{"compound": "AlMgNO", "space_group": "Pca21, no. 29", "system": "gallium at the aluminum position, 6.25% Ga substitution", "method": "DD-PBE0", "computed widest gap near the Fermi level [eV]": 5.292, "computed gap between filled and empty levels [eV]": 5.292}